First-principles data

Crystal & Symmetry & System & Functional & Remark & Result \\
\hline
zirconium titanium nitride Zr3Ti2N5 & Immm & (010) surface, 8.9 Å film & r2SCAN+D3(BJ)+SOC & - & DOS near E_F (about ±0.2 eV) 0.475 states/eV per atom \\
Sc3Ir2Zn intermetallic & P4/mmm & (101) surface, 9.1 Å film & v2-sregTM & doubtful & DOS near E_F (about ±0.2 eV) 0.746 states/eV per atom \\
CuIn3 intermetallic & P21/m & (110) surface, 3.5 Å film & r2SCAN+D4 & - & DOS near E_F (about ±0.2 eV) 0.426 states/eV per atom \\
Co3Pt4Cu intermetallic & P4/mmm & (110) surface, 7.6 Å film & HISS & doubtful: the cells may be in different spin or electronic states, so their differences needn't come from the stated change & DOS near E_F (about ±0.2 eV) 0.263 states/eV per atom; spin polarisation of the electronic states near the Fermi level -27.39 %; largest on-site spin moment 2.618 Bohr magnetons \\
BaScAu intermetallic & P4/nmm & (100) surface, 12.0 Å film & hybrid DFT (HSE06) & - & DOS near E_F (about ±0.2 eV) 0.973 states/eV per atom \\
LuHCl & R-3m & sheet, 2 layers & rVV10 & - & DOS near E_F (about ±0.2 eV) 0.145 states/eV per atom \\
RhCo3 intermetallic & P63/mmc & - & DFT (PBEsol) & - & DOS near E_F (about ±0.2 eV) 1.139 states/eV per atom; spin polarisation of the electronic states near the Fermi level -14.40 %; G_H 105.5 GPa; VRH Young's modulus 273.6 GPa; c11 352.2 GPa; c12 175.9 GPa \\
cadmium tin sulfide Cd4SnS5 & I4/mmm & - & rev-vdW-DF2 & - & DOS near E_F (about ±0.2 eV) 0.104 states/eV per atom \\
Pt2AgZn2 intermetallic & P4/mbm & (101) surface, 10.5 Å film & rev-vdW-DF2 & - & DOS near E_F (about ±0.2 eV) 0.347 states/eV per atom \\
titanium manganese antimonide TiMn2Sb & Fm-3m & (110) surface, 8.5 Å film & BEEF-vdW & doubtful & DOS near E_F (about ±0.2 eV) 0.766 states/eV per atom; spin polarisation of the electronic states near the Fermi level -39.38 %; largest on-site spin moment 2.301 Bohr magnetons \\
HfAgZn intermetallic & P-62m & (10-10) surface, 13.4 Å film & BEEF-vdW & - & DOS near E_F (about ±0.2 eV) 0.776 states/eV per atom \\
Ti3TaAl2C2 & P3m1 & - & optB88-vdW & - & DOS near E_F (about ±0.2 eV) 0.364 states/eV per atom \\
In2PAs & P-6m2 & (11-20) surface, 9.7 Å film & r2SCAN+rVV10 & doubtful & DOS near E_F (about ±0.2 eV) 0.351 states/eV per atom \\
HfPtSe3Te & Cm & 2D form, 2 layers & r2SCAN+D3(BJ) & - & DOS near E_F (about ±0.2 eV) 0.121 states/eV per atom \\
RhPd intermetallic & P-3m1 & - & DFT-LDA & - & DOS near E_F (about ±0.2 eV) 1.945 states/eV per atom; average Fermi velocity 2.634 10⁵ m/s \\
Cu4Zn4Al intermetallic & I4/mmm & (110) surface, 11.0 Å film & DFT-LDA & doubtful & DOS near E_F (about ±0.2 eV) 0.265 states/eV per atom \\